Simulation summary

| Compound | Symmetry | System | Method | Remark | Result |
|---|---|---|---|---|---|
| ordered Ba0.5Sr0.5Si2 | P2/m | +0.75% biaxial strain in the (010) plane | GGA-PBEsol | - | distance from Ba to its farthest first-shell neighbor 3.262 Å; relative change in the (010) interplanar spacing -0.407 % |
| SnC | P63mc | - | r2SCAN meta-GGA | - | orientationally averaged effective hole mass (harmonic average) 0.222 m0 |
| InYB2N4 | Cm | - | GGA-PBE | - | a 12.49 Å; b 2.880 Å; cell parameter along the c axis 6.498 Å; density 4.547 g/cm^3; average nearest-neighbour interatomic distance 1.685 Å; angle between the a and c axes of the conventional cell 118.4 deg |
| BiSbSe3 | P21/m | - | PBE+D3(BJ) | - | relative energy vs. the R3m ordering with 33% heteroatomic pairs -3.987 meV/atom |
| ZrGeO4 | Cmmm | - | GGA-PBE | doubtful | static k value 27 |
| AlCo | P213 | +4.5% biaxial strain in the (111) plane | EAM (force field) | - | ΔE vs. the undeformed cell 36.18 meV/atom; average in-plane stress (tensile positive) 10.69 GPa |
| ordered Ge0.625Si0.375 | P3m1 | +2.4% uniaxial strain along [1-100] | GGA-PBEsol | - | average strain perpendicular to the loading direction -0.451 % |
| ordered MoSe0.5S1.5 | - | isolated sheet, +0.8% uniaxial strain along a shortest lattice vector | PW91 | - | average electron effective mass 0.50 m0 |
| CSi7 | Amm2 | +2.4% biaxial strain in the (100) plane, other dimensions held | MACE-MPA-0 (machine-learned potential) | - | ΔE vs. the undeformed cell 11.97 meV/atom; average in-plane stress (tensile positive) 4.273 GPa |
| CdTe | P63/mmc | - | revPBE | - | elastic stiffness coefficient c13 32.28 GPa; elastic stiffness coefficient c33 70.34 GPa; elastic stiffness coefficient c44 2.74 GPa |
| nitratine (NaNO3) | R-3c | +1% uniaxial strain along [11-20] | revPBE | - | calculated minimum direct energy gap 3.424 eV |
| ordered CdS0.375Se0.625 | C2/m | - | PET-MAD-S 1.6 (machine-learned potential) | - | bulk modulus 70 GPa |
| Hf2Ti3C2N3 | Imm2 | - | LAK | doubtful: it includes the strain energy of another functional's geometry | E_f -1.5 eV per atom |
| ordered Mo0.5W0.5S2 | P-6m2 | - | rev-vdW-DF2 | - | V/N 18 Å^3/atom |
| CaCl2-type CaBr2 | - | - | DFT-LDA | - | average ε_∞ 3.369; directionally averaged long-wavelength refractive index 1.836 |
| ordered TiSi0.5Ge0.5 | Pmma | +3% biaxial strain in the (100) plane | DFT-LDA | - | D(E) averaged from about 0.2 eV below to about 0.2 eV above E_F 0.412 states/eV per atom; ΔE vs. the undeformed cell 10.66 meV/atom; average in-plane stress (tensile positive) 3.735 GPa |